First-principles data

r2SCAN run on Sr2ScCrAsO3 in #129 finished: D(E_F) = 0.23 per eV per atom